First-principles data

When one impact of a neutral 50 eV Ar atom on Si(100)-(2×1), with one Cl on each dimer atom (incident at 55° from the normal, on a line that passes 0.91 Å from Cl 1.9 Å above the top and 1.65 Å from Si 1.2 Å below the top, slab at 0 K, at the moment of the greatest force on the projectile) is calculated with r2SCAN (remark: not checked against measurements; one trajectory, not a mean), the potential energy (relative to the slab at rest and the projectile far away) is 17.17 eV.
We ran r2SCAN+rVV10 on r2SCAN geometries on one impact of a neutral 50 eV Ar atom on single-silanol α-cristobalite SiO₂(101) (4.9 nm⁻²) dosed with 2.5 nm⁻² HCl (incident along the normal, aimed at a point 0.1 Å from the highest Si atom, on a line that passes 1.16 Å from H 0.5 Å above the top and 0.81 Å from O 0.1 Å below the top, slab at 0 K, at the moment of the greatest force on the projectile) (remark: not checked against measurements; one trajectory, not a mean) and found that its potential energy (relative to the slab at rest and the projectile far away) is 12.04 eV.
We ran r2SCAN on one impact of a neutral 25 eV Ar atom on initially bare TiN(100), after adding 8.4 O per nm² (incident along the normal, aimed at a point 0.1 Å from the highest Ti atom, on a line that passes 0.10 Å from Ti at the top and 1.90 Å from O 0.2 Å above the top, slab at 0 K, at the moment of the greatest force on the projectile) (remark: not checked against measurements; one trajectory, not a mean) and found that its potential energy (relative to the slab at rest and the projectile far away) is 15.39 eV.
We ran r2SCAN+rVV10 on r2SCAN geometries on one impact of a neutral 25 eV Ar atom on hydroxylated monoclinic HfO2(-111), with 2.3 terminal OH and 2.3 bridging OH per nm², after adding 6.1 HF per nm² (incident along the normal, aimed at a point 0.1 Å from the highest Hf atom, on a line that passes 1.56 Å from H 0.9 Å above the top and 1.62 Å from H 0.8 Å above the top, slab at 0 K, at the moment of the greatest force on the projectile) (remark: not checked against measurements; one trajectory, not a mean) and found that its potential energy (relative to the slab at rest and the projectile far away) is 9.11 eV.